Computed values

trigonal gold antimonide Au3Sb2 (space group P-3m1, #164) by r²SCAN → density of states within about 0.2 eV of the Fermi energy 0.397 states/eV per atom
hexagonal Co-Ni-Cu compound Co3NiCu2(11-20) (space group P-6m2, #187), 3.7 Å film by r²SCAN (remark: doubtful) → spin polarization ratio near the Fermi energy -65.29 %
tetragonal calcium manganese nickel phosphide CaMnNiP2 (space group I-4m2, #119) by PBEsol+SOC → density of states within about 0.2 eV of the Fermi energy 0.622 states/eV per atom
MgSc2CSb (space group P4/mmm), neutral C interstitial, 30-atom cell, from the pure elements by MS-PBEl (remark: doubtful: it includes the strain energy of another functional's geometry) → ΔE_f 1.0 eV
tetragonal ordered Ta3W0.5Mo0.5 (space group I4/mmm, #139), neutral tungsten antisite on the molybdenum site (WMo), 32-atom cell by r2SCAN+SOC → density of states within about 0.4 eV of the Fermi energy 1.059 states/eV per atom
trigonal copper bismuth telluride CuBi4Te7 (space group P-3m1, #164), germanium atom occupying a bismuth lattice site (GeBi) (site 2 of 2), 1 in 12 by PET-OMat-S (machine-learned potential) (remark: doubtful: it includes the strain energy of another functional's geometry) → energy of substitution 0.5 eV
tetragonal Ca-Mg-Y-Zn compound CaMgYZn (space group P4mm, #99) by GGA-PBEsol → bulk modulus B 39 GPa
monoclinic lithium nickel copper oxide Li2NiCuO4 (space group P2/m, #10) by HSE → density of states within about 0.4 eV of the Fermi energy 0.113 states/eV per atom
rhombohedral Cd3Mg2SSe4 (space group R3m, #160) by HISS → computed bandgap 2.4 eV
TiSi3C4 (space group P3m1) by HSE → computed max. energy gap near E_F 1.544 eV, computed gap between the highest occupied and lowest unoccupied levels 1.544 eV
orthorhombic BaHOBr(010) (space group Pnma, #62), 8.6 Å film by HSEsol+SOC → computed bandgap 5.3 eV
hexagonal SnNb4C2P (space group P-6m2, #187), aluminum atom occupying a tin lattice site (AlSn), 1 in 4 by MS1 → density of states within about 0.4 eV of the Fermi energy 0.407 states/eV per atom